Computed values

* CaYMn2O6 in P21/m: r2SCAN mass density 5.19 g/cm3, energy relative to competing phases -13 meV/atom, cohesive energy (E_coh) 5.82 eV/atom, DOS at the Fermi level 0.15 per eV per atom
* BiNi3O6 in R3: r2SCAN+U mass density 7.48 g/cm3, energy relative to competing phases 39 meV/atom, DOS at the Fermi level 0.20 per eV per atom